[r2SCAN ΔSCF on r2SCAN+rVV10 geometries] InGaZnO4 (amorphous, bare surface), surface Ga atom (bonded to 4 O, and to Cl of the adsorbate; 2.1 Å below the adsorbate-free surface's top heavy atom) beside intact adsorbed HfCl4, surface coverage 0.86 nm⁻² (remark: its lab check passed, but had no case like this; one small patch, and a learned potential made the glass): binding energy offset of the gallium 2p3/2 photoemission peak from the substrate's own peak = 0.58 eV, initial-state contribution to the Ga 2p3/2 core-level shift relative to the substrate peak = 0.41 eV, ΔBE_final(Ga 2p3/2) vs. substrate peak = 0.17 eV